{"compound": "oxygen vacancy in 1:4:1 amorphous In-Ga-Zn oxide (In:Ga:Zn cation ratio)", "system": "174-atom supercell, sample 4, EF at the CBM, referenced to ½O2", "method": "DD-PBE0", "remark": "a learned potential made the glass; not checked against measurements", "lowest formation energy plus long-range migration barrier (charge +2) [eV]": 5.03}
{"compound": "amorphous HfO2 with 6.7 F per nm², with adsorbed MoO2Cl2", "system": "0.84 intact molecules per nm²", "method": "HSE06-D3//r²SCAN+rVV10", "remark": "not checked against measurements; one small patch, and a learned potential made the glass; the surface is metastable, as it has a lower form; at best metastable, as a reacted form is lower in r2SCAN+rVV10", "adsorption energy (negative if bound) [eV]": -1.45}
{"compound": "gaseous IrCl(PF3)2⁺", "system": "cation of: chlorobis(trifluorophosphine)iridium", "method": "ωB97M-V//ωB97X-D3(BJ)", "ground-state spin multiplicity": 2}
{"compound": "(Y, Nb)-codoped t-ZrO2 (P42/nmc) with dopants on 3.12% and 3.12% of cation sites, respectively", "system": "fully relaxed, single Zr30YNbO64 SQS", "method": "r²SCAN+rVV10", "remark": "this method missed its lab check", "mean static permittivity (at fixed strain)": 48.0, "lowest principal static permittivity (at fixed strain)": 18.9, "middle principal static permittivity (at fixed strain)": 60.6, "highest principal static permittivity (at fixed strain)": 64.7}